Calculated properties

formula  space group  case  method  remark  dilute-limit defect resistivity per at.% [μΩ cm per at.%]
ruthenium aluminide  Pm$\bar{3}$m  added Al atom, on a Ru site, having kicked out the Ru atom  LAK + defect scattering theory  not checked against measurements; may not be converged with the cell's size; less reliable, as a host atom has left its site; may depend on the cell's size  22.1